Within optB88-vdW, La3YO [Pm-3m, #221] (at 0.5 GPa) (remark: without LO-TO splitting) is found to have a highest-frequency Γ mode without LO–TO splitting of 220 cm⁻¹.